hybrid DFT (HSE06) gives monoclinic PtRhLa₄Te₂ (P2/m, monoclinic) an average DOS within approximately ±0.4 eV of the Fermi level of 0.513 states/eV per atom.
r²SCAN+rVV10 gives tetragonal Al₂Cu₂PtIrZr₂ (P4̄m2, tetragonal) an average DOS within approximately ±0.4 eV of the Fermi level of 0.464 states/eV per atom.
DFT (r2SCAN) gives Ti substituting for Ga in Heusler Co2MnGa (Fm-3m) (1 in 8) (remark: doubtful) an average DOS within approximately ±0.4 eV of the Fermi level of 0.739 states/eV per atom, a spin polarisation in the vicinity of the Fermi level of 4.11 %, a net spin magnetic moment per cell of 35.95 μ_B and a largest local magnetic moment (spin contribution) of 3.154 μ_B.
DFT (PBEsol) predicts that triclinic Sn₄GaAu₅ (P1, triclinic) has an average DOS within approximately ±0.4 eV of the Fermi level of 0.387 states/eV per atom.
DFT (PBEsol) predicts that the Ga_{Al} defect in tetragonal Al₂YLa (P4/mmm, tetragonal) (1 in every 16 substituted) has an average DOS within approximately ±0.4 eV of the Fermi level of 0.510 states/eV per atom.
TASK gives the Ni_{Pt} defect in tetragonal Pd₄Pt₂La₂B (I4/mmm, tetragonal) (1 in every 8 substituted) an average DOS within approximately ±0.4 eV of the Fermi level of 0.315 states/eV per atom.
hybrid DFT (HSE06) predicts that the Ta_{Yb} defect in hexagonal Os₂Yb (P6₃/mmc, hexagonal) (1 in every 12 substituted) has an average DOS within approximately ±0.4 eV of the Fermi level of 0.830 states/eV per atom.
r²SCAN+rVV10 gives rhombohedral Zr₄Hf₃N₇ (R3, rhombohedral) an average DOS within approximately ±0.4 eV of the Fermi level of 0.321 states/eV per atom.
DFT (r2SCAN) gives the Cu_{Ag} defect (5-fold site) in tetragonal Al₄GaAg₃Ba₂ (P4̄m2, tetragonal) (16.7% Cu substitution) (remark: doubtful: the cells may differ in a second way, such as a distortion that only some of them made, so their differences needn't come from the stated change) an average DOS within approximately ±0.4 eV of the Fermi level of 0.522 states/eV per atom.
DFT (r2SCAN) gives orthorhombic AuAg₂Pd₅ (Cmmm, orthorhombic) an average DOS within approximately ±0.4 eV of the Fermi level of 0.831 states/eV per atom, a Hill-averaged shear modulus G_H of 41.83 GPa, a VRH Young's modulus of 115.3 GPa, an E_mix (ref. Pd₅Ag₃ and Pd₅Au₃, both Cmmm) of -3.130 meV atom⁻¹, a Poisson's ratio ν_H in the Hill approximation of 0.378 and a longitudinal acoustic velocity (polycrystalline average) of 4.139 km/s.
TM gives tetragonal Al₄Cu₃Ru (P4/mmm, tetragonal) an average DOS within approximately ±0.4 eV of the Fermi level of 0.347 states/eV per atom.
HSEsol gives the Hg_{Ag} defect (site 2 of 3) in hexagonal InAgNi₂ (P6̄m2, hexagonal) (1 in every 9 substituted) an average DOS within approximately ±0.4 eV of the Fermi level of 0.455 states/eV per atom.
DFT (PBEsol) predicts that trigonal Nb₄Ta₂C₃N₃ (P3̄m1, trigonal) has an average DOS within approximately ±0.4 eV of the Fermi level of 0.337 states/eV per atom.
OFR2 gives the Cu_{Mg} defect in cubic PdPtZrMg (F4̄3m, cubic) (1 in every 8 substituted) an average DOS within approximately ±0.4 eV of the Fermi level of 0.596 states/eV per atom.
DFT (PBEsol) predicts that trigonal Cd₂RaSb₂ (P3̄m1, trigonal) has an average DOS within approximately ±0.4 eV of the Fermi level of 0.066 states/eV per atom.
HISS+SOC predicts that AgS2 (Pa-3) has an average DOS within approximately ±0.4 eV of the Fermi level of 0.394 states/eV per atom.
mBEEF predicts that orthorhombic Rh₃CoNb₄ (Fmm2, orthorhombic) has an average DOS within approximately ±0.4 eV of the Fermi level of 0.957 states/eV per atom.
DFT (PBEsol) predicts that NiAs-type ScTe has an average DOS within approximately ±0.4 eV of the Fermi level of 0.774 states/eV per atom.
DFT (PBEsol) predicts that the Ru_{Rh} defect in monoclinic Rh₂Mn₃Se₈ (C2/m, monoclinic) (1 in every 4 substituted) (remark: not the ground state; doubtful: this method may have relaxed the cell to another structure than the given one) has an average DOS within approximately ±0.4 eV of the Fermi level of 0.557 states/eV per atom, a spin polarisation in the vicinity of the Fermi level of -0.15 %, a net spin magnetic moment per cell of 20.02 μ_B and a largest local magnetic moment (spin contribution) of 4.026 μ_B.
DFT (PBEsol) predicts that a vanadium dopant on a manganese site in tetragonal GaMnGe (P4/nmm, tetragonal) (1 in every 8 substituted) has an average DOS within approximately ±0.4 eV of the Fermi level of 0.493 states/eV per atom, a spin polarisation in the vicinity of the Fermi level of -10.26 %, a net spin magnetic moment per cell of 15.26 μ_B and a largest local magnetic moment (spin contribution) of 2.135 μ_B.
optB88-vdW gives the neutral Ag_{Zn} defect (site 3 of 3) in tetragonal Ga₃Zn₄AgSr₂ (P4̄m2, tetragonal) (calculated in a cell of 30 atoms) an average DOS within approximately ±0.4 eV of the Fermi level of 0.418 states/eV per atom.
DFT (r2SCAN) gives the neutral Nᵢ defect in monoclinic LaBa₃O₄ (C2/m, monoclinic) (calculated in a cell of 32 atoms) an average DOS within approximately ±0.4 eV of the Fermi level of 0.125 states/eV per atom.
TASK predicts that the neutral Vac_{Ca} defect in tetragonal Cu₄Mg₂Ca (I4/mmm, tetragonal) (calculated in a cell of 28 atoms) has an average DOS within approximately ±0.4 eV of the Fermi level of 0.312 states/eV per atom.
r²SCAN+rVV10 predicts that Pd substituting for Rh in Ca2Rh3P (R-3m) (1 in 12) has an average DOS within approximately ±0.4 eV of the Fermi level of 0.437 states/eV per atom.